First-principles data

## GaCl (space group Cmcm), +1.6% uniaxial strain along [001]
optB88-vdW results
min. optical phonon freq. at Γ (imag. as negative): 51.79 cm-1

## tetragonal ScZrRuCo intermetallic (space group P4mm, No. 99), (100)-plane biaxial strain: -2.4%
WC results
electronic density of states near the Fermi level (within about 0.2 eV): 0.450 states/eV per atom
average Fermi velocity: 3.486 10⁵ m/s

## rhombohedral ordered Cd0.8Hg0.2Te (space group R3m, No. 160)
DFT (PBEsol) results
formation energy per atom: -0.33 eV/atom

## orthorhombic ScHf4Ti intermetallic (space group Amm2, No. 38), (100)-plane biaxial strain: +2.4%
TM results
calculated bandgap: 0.00 eV

## monoclinic ordered InTa0.5Nb0.5O4 (space group P2, No. 3)
DFT (PBEsol) results
effective mass of electrons: 1.15 m_0

## MgMoIr2 (space group P4/mmm)
PBEsol+DMFT results
largest long-lived d-shell local moment in the paramagnetic state: 0.109 Bohr magnetons
maximum short-time (τ = 0) d-shell moment: 1.758 Bohr magnetons
quasiparticle mass renormalisation: 1.046

## orthorhombic ordered In0.25Ga0.75Sb0.5As0.5 (space group Amm2, No. 38)
HSE06 hybrid DFT results
calculated direct band gap: 0.185 eV
modulus of rigidity (Hill average): 35.14 GPa
VRH-averaged elastic modulus E: 87.52 GPa
Poisson's ratio (Voigt–Reuss–Hill average): 0.245
empirically predicted hardness H_V: 5.306 GPa
polycrystalline P-wave velocity: 4.369 km s⁻¹

## Sb4SSe3Te2 (space group R3m)
rVV10 results
formation energy per atom: -0.21 eV/atom

## hexagonal LaZrSi3 (lanthanum zirconium silicide) (space group P6_3/mmc, No. 194)
DFT-LDA results
formation energy per atom: -0.75 eV/atom

## tetragonal NbCu2 intermetallic (space group I4/mmm, No. 139)
HSEsol results
elastic tensor component C33: 213.8 GPa
elastic tensor component C44: 101.5 GPa
Poisson's ratio (Voigt–Reuss–Hill average): 0.361
polycrystalline P-wave velocity: 5.106 km s⁻¹
aggregate shear-wave velocity V_S: 2.380 km s⁻¹
Debye temperature from elastic wave velocities: 335.2 K

## tetragonal Ag2CaSiTe4 (space group I-42m, No. 121)
PET-OMat-S+D3(BJ) (machine-learned potential) results
remark: doubtful: it relaxed to a cell whose proportions differ from the given one's by over 8%
elastic tensor component C44: 17.11 GPa
Poisson's ratio (Voigt–Reuss–Hill average): 0.362
polycrystalline P-wave velocity: 3.145 km s⁻¹
aggregate shear-wave velocity V_S: 1.462 km s⁻¹
Debye temperature from elastic wave velocities: 155.1 K

## β-InSe (space group P6_3/mmc, No. 194), uniaxially strained by +1% along [11-20]
HSE06+D3 results
average volume per atom: 30.4 Å^3/atom

## rhombohedral ZrSi5C6 (space group R3, No. 146)
LAK results
calculated bandgap: 1.73 eV

## Al4N3P (space group P3m1), at 3 GPa
DFT-LDA results
electronic density of states near the Fermi level (within about 0.2 eV): 0.095 states/eV per atom

## tetragonal MnCuZn6 intermetallic (space group P4/mmm, No. 123)
DFT-LDA results
magnetization M: 0.36 μB per atom

## trigonal ordered K1.5Na0.5Mo0.5W0.5O4 (space group P3m1, No. 156), +1% axial strain along [11-20] at fixed cross-section
MACE-MPA-0 (machine-learned potential) results
remark: doubtful: the cells may differ in a second way, such as a distortion that only some of them made, so their differences needn't come from the stated change; without LO-TO splitting
top zone-centre optical mode: 880 cm-1

## trigonal ordered Ba0.5Sr0.5CuP (space group P-3m1, No. 164)
DFT-LDA results
electronic density of states near the Fermi level (within about 0.2 eV): 0.191 states/eV per atom

## rhombohedral BeZn3Te4 (beryllium zinc telluride) (space group R3m, No. 160)
PET-OMAD-S (machine-learned potential) results
average volume per atom: 26.5 Å^3/atom

## L10 PtV
vdW-DF3-opt1 results
basal-plane ρλ: 7.754 10⁻¹⁶ Ω m²
out-of-plane (c-axis) ρλ product: 9.759 10⁻¹⁶ Ω m²

## LaNiAl3 (space group I4mm)
SOGGA results
elastic tensor component C33: 143.9 GPa
elastic tensor component C44: 55.57 GPa
polarization-averaged intraband plasma energy: 4.295 eV
intraband plasma energy for polarisation parallel to the basal plane: 4.413 eV
Drude ħω_p (c-axis component): 4.050 eV
ρ_0λ averaged over transport directions: 13.61 10⁻¹⁶ Ω m²

## cubic HfMnCoRh intermetallic (space group F-43m, No. 216)
DFT-LDA results
formation energy per atom: -0.29 eV/atom

## VB (space group Pnma)
HSE06 hybrid DFT results
remark: without LO-TO splitting
top zone-centre optical mode: 802 cm-1

## tetragonal CaZnGa2Al intermetallic (space group I-4m2, No. 119), (001)-plane biaxial strain: +3%
HSE06 hybrid DFT results
remark: doubtful
elastic strain energy: 14.75 meV per atom

## tetragonal Ti3Co2Cu intermetallic (space group P4/mmm, No. 123), (001)-plane biaxial strain: +3%
r2SCAN meta-GGA results
remark: doubtful
magnetization M: 0.16 μB per atom